DFT results

- In2Zr2TiS6 in C2/m: r²SCAN number of 3p electrons per sulfur atom in filled states 4.6, centroid of the occupied S 3p PDOS (EF = 0) -4.11 eV
- Y4PtPTe2 in P2/m: r2SCAN+rVV10 number of 4d electrons per yttrium atom in filled states 2.0, number of 5d electrons per platinum atom in filled states 9.0, centroid of the occupied Pt 5d PDOS (EF = 0) -3.68 eV, number of 3p electrons per phosphorus atom in filled states 4.0, centroid of the occupied P 3p PDOS (EF = 0) -3.06 eV, number of 5s electrons per tellurium atom in filled states 1.7
- C6H12N2O8S3Zn in P21: r2SCAN+rVV10 number of 2p electrons per nitrogen atom in filled states 3.3, occupied N 2p band center relative to the valence band maximum -4.46 eV, number of 1s electrons per hydrogen atom in filled states 0.4, occupied H 1s band center relative to the valence band maximum -6.96 eV, number of 3d electrons per zinc atom in filled states 10, occupied Zn 3d band center relative to the valence band maximum -4.47 eV
- Cs2PtBr4Cl2 in I4/mmm: r2SCAN+rVV10 number of 3p electrons per chlorine atom in filled states 5.5, occupied Cl 3p band center relative to the valence band maximum -2.07 eV
- C10H8BrNO3 in P21: r2SCAN+rVV10 number of 2p electrons per nitrogen atom in filled states 2.5, occupied N 2p band center relative to the valence band maximum -7.09 eV, number of 4p electrons per bromine atom in filled states 5.0, occupied Br 4p band center relative to the valence band maximum -2.50 eV
- Sc2S3 in R-3c: r²SCAN number of 3d electrons per scandium atom in filled states 1.6, number of 3p electrons per sulfur atom in filled states 4.8, occupied S 3p band center relative to the valence band maximum -2.13 eV
- ZnMnCr2O6 in R3: r2SCAN+U number of 2p electrons per oxygen atom in filled states 5.0, occupied O 2p band center relative to the valence band maximum -3.69 eV
- Zn2VO4 in Imma: r2SCAN+U number of 3d electrons per zinc atom in filled states 9.9, occupied Zn 3d band center relative to the valence band maximum -5.14 eV, number of 3d electrons per vanadium atom in filled states 2.9, occupied V 3d band center relative to the valence band maximum -3.32 eV, number of 2p electrons per oxygen atom in filled states 5.2, occupied O 2p band center relative to the valence band maximum -3.69 eV
- Co2O(AsO4) in Pnnm: r2SCAN+U number of 3d electrons per cobalt atom in filled states 7.1, occupied Co 3d band center relative to the valence band maximum -3.37 eV, number of 4s electrons per arsenic atom in filled states 0.5, occupied As 4s band center relative to the valence band maximum -10.05 eV, number of 4p electrons per arsenic atom in filled states 1.2, occupied As 4p band center relative to the valence band maximum -6.21 eV
- Zr2NiAl3 in R-3m: r²SCAN number of 4d electrons per zirconium atom in filled states 3.1, centroid of the occupied Zr 4d PDOS (EF = 0) -1.67 eV, number of 3d electrons per nickel atom in filled states 8.8, centroid of the occupied Ni 3d PDOS (EF = 0) -2.02 eV, number of 3p electrons per aluminum atom in filled states 2.4, centroid of the occupied Al 3p PDOS (EF = 0) -3.19 eV
- GdAu2Si2 in I4/mmm: r²SCAN number of 5d electrons per gadolinium atom in filled states 2.2, centroid of the occupied Gd 5d PDOS (EF = 0) -3.10 eV, number of 4f electrons per gadolinium atom in filled states 7.1, centroid of the occupied Gd 4f PDOS (EF = 0) -5.89 eV, number of 5d electrons per gold atom in filled states 9.6, centroid of the occupied Au 5d PDOS (EF = 0) -5.83 eV
- pyr-FeF3: r2SCAN+U number of 3d electrons per iron atom in filled states 5.5, occupied Fe 3d band center relative to the valence band maximum -5.17 eV, number of 2p electrons per fluorine atom in filled states 5.7, occupied F 2p band center relative to the valence band maximum -2.34 eV
- C6H20N6O8Pt in P-1: r2SCAN+rVV10 number of 2p electrons per nitrogen atom in filled states 3.1, occupied N 2p band center relative to the valence band maximum -6.44 eV, number of 1s electrons per hydrogen atom in filled states 0.5, occupied H 1s band center relative to the valence band maximum -5.40 eV
- TlH2Br3 in C2/c: r2SCAN+rVV10 number of 6s electrons per thallium atom in filled states 2.0, occupied Tl 6s band center relative to the valence band maximum -3.24 eV, number of 6p electrons per thallium atom in filled states 0.8, number of 1s electrons per hydrogen atom in filled states 0.6, occupied H 1s band center relative to the valence band maximum -4.93 eV, number of 4p electrons per bromine atom in filled states 5.3
- C7H5MgNO5 in P21/c: r2SCAN+rVV10 number of 2p electrons per nitrogen atom in filled states 3.6, occupied N 2p band center relative to the valence band maximum -3.64 eV, number of 1s electrons per hydrogen atom in filled states 0.6, occupied H 1s band center relative to the valence band maximum -5.83 eV, number of 2p electrons per carbon atom in filled states 2.5, occupied C 2p band center relative to the valence band maximum -4.86 eV
- Pd3Pb2S2 in R-3m: r²SCAN number of 3p electrons per sulfur atom in filled states 4.5, centroid of the occupied S 3p PDOS (EF = 0) -3.74 eV
- CaCoGa3 in C2/m: r²SCAN number of 3d electrons per cobalt atom in filled states 8.0, centroid of the occupied Co 3d PDOS (EF = 0) -1.93 eV, number of 4s electrons per gallium atom in filled states 1.2, centroid of the occupied Ga 4s PDOS (EF = 0) -6.63 eV, number of 4p electrons per gallium atom in filled states 2.4, centroid of the occupied Ga 4p PDOS (EF = 0) -3.41 eV
- Mg2Ir2Ge in C2/c: r²SCAN number of 5d electrons per iridium atom in filled states 8.4, centroid of the occupied Ir 5d PDOS (EF = 0) -2.81 eV, number of 4s electrons per germanium atom in filled states 1.5, centroid of the occupied Ge 4s PDOS (EF = 0) -9.38 eV, number of 4p electrons per germanium atom in filled states 3.1, centroid of the occupied Ge 4p PDOS (EF = 0) -4.26 eV
- CdGe(PO4)2 in C2/m: r²SCAN number of 4d electrons per cadmium atom in filled states 10, occupied Cd 4d band center relative to the valence band maximum -6.34 eV, number of 4s electrons per germanium atom in filled states 0.6, occupied Ge 4s band center relative to the valence band maximum -10.00 eV, number of 4p electrons per germanium atom in filled states 1.0, occupied Ge 4p band center relative to the valence band maximum -6.97 eV
- Sr(OH)At in Pnma: r²SCAN number of 2p electrons per oxygen atom in filled states 5.2, occupied O 2p band center relative to the valence band maximum -3.03 eV, number of 1s electrons per hydrogen atom in filled states 0.3, occupied H 1s band center relative to the valence band maximum -5.74 eV, number of 6p electrons per astatine atom in filled states 5.7, occupied At 6p band center relative to the valence band maximum -1.24 eV
- gadolinium iron garnet (Gd3Fe5O12): r2SCAN+U number of 2p electrons per oxygen atom in filled states 5.1, occupied O 2p band center relative to the valence band maximum -2.54 eV
- C10H12N2O10S2Zn in P21/c: r2SCAN+rVV10 number of 2p electrons per carbon atom in filled states 2.7, occupied C 2p band center relative to the valence band maximum -5.02 eV, number of 2p electrons per oxygen atom in filled states 4.9, occupied O 2p band center relative to the valence band maximum -3.34 eV, number of 3p electrons per sulfur atom in filled states 1.5, occupied S 3p band center relative to the valence band maximum -6.90 eV
- Rb2NpPuSe4 in P2/m: r2SCAN+rVV10 number of 5f electrons per plutonium atom in filled states 5.3, occupied Pu 5f band center relative to the valence band maximum -1.06 eV, number of 4p electrons per selenium atom in filled states 4.7, occupied Se 4p band center relative to the valence band maximum -2.83 eV
- KLiTiTe3 in P21/m: r2SCAN+rVV10 number of 3p electrons per potassium atom in filled states 6.0, occupied K 3p band center relative to the valence band maximum -14.45 eV, number of 3d electrons per titanium atom in filled states 2.7, occupied Ti 3d band center relative to the valence band maximum -2.39 eV, number of 5s electrons per tellurium atom in filled states 1.8, occupied Te 5s band center relative to the valence band maximum -10.85 eV
- La3YTi4O14 in R-3m: r²SCAN number of 5d electrons per lanthanum atom in filled states 1.1, occupied La 5d band center relative to the valence band maximum -2.72 eV, number of 4f electrons per lanthanum atom in filled states 0.2, occupied La 4f band center relative to the valence band maximum -1.62 eV, number of 4d electrons per yttrium atom in filled states 1.1, occupied Y 4d band center relative to the valence band maximum -2.62 eV
- MgCu5Ga2 in P4/mmm: r²SCAN number of 3d electrons per copper atom in filled states 9.8, centroid of the occupied Cu 3d PDOS (EF = 0) -3.46 eV, number of 4s electrons per gallium atom in filled states 1.4, centroid of the occupied Ga 4s PDOS (EF = 0) -7.23 eV, number of 4p electrons per gallium atom in filled states 3.1, centroid of the occupied Ga 4p PDOS (EF = 0) -3.69 eV
- GdNiIn2 in Cmcm: r²SCAN number of 5d electrons per gadolinium atom in filled states 2.2, centroid of the occupied Gd 5d PDOS (EF = 0) -2.35 eV, number of 4f electrons per gadolinium atom in filled states 7.0, centroid of the occupied Gd 4f PDOS (EF = 0) -5.63 eV, number of 3d electrons per nickel atom in filled states 8.9, centroid of the occupied Ni 3d PDOS (EF = 0) -1.77 eV
- Na7NbP4 in Pmn21: r²SCAN number of 4d electrons per niobium atom in filled states 4.1, number of 3p electrons per phosphorus atom in filled states 4.4, occupied P 3p band center relative to the valence band maximum -1.45 eV
- ZrV6Ga6 in Immm: r²SCAN number of 4d electrons per zirconium atom in filled states 3.1, centroid of the occupied Zr 4d PDOS (EF = 0) -1.85 eV, number of 3d electrons per vanadium atom in filled states 3.9, centroid of the occupied V 3d PDOS (EF = 0) -1.46 eV, number of 4s electrons per gallium atom in filled states 1.2, centroid of the occupied Ga 4s PDOS (EF = 0) -6.36 eV
- Y5Mg13Zn5 in Cmcm: r²SCAN number of 4d electrons per yttrium atom in filled states 2.7, centroid of the occupied Y 4d PDOS (EF = 0) -1.39 eV, number of 3d electrons per zinc atom in filled states 10, centroid of the occupied Zn 3d PDOS (EF = 0) -7.27 eV
- Sr2ScP2 in Ibam: r2SCAN+rVV10 number of 3d electrons per scandium atom in filled states 2.0, centroid of the occupied Sc 3d PDOS (EF = 0) -2.40 eV, number of 3p electrons per phosphorus atom in filled states 4.6, centroid of the occupied P 3p PDOS (EF = 0) -3.14 eV
- La5GdN6 in P1: r²SCAN number of 5d electrons per lanthanum atom in filled states 1.5, occupied La 5d band center relative to the valence band maximum -1.77 eV, number of 4f electrons per lanthanum atom in filled states 0.2, occupied La 4f band center relative to the valence band maximum -1.29 eV, number of 5d electrons per gadolinium atom in filled states 1.5, occupied Gd 5d band center relative to the valence band maximum -1.70 eV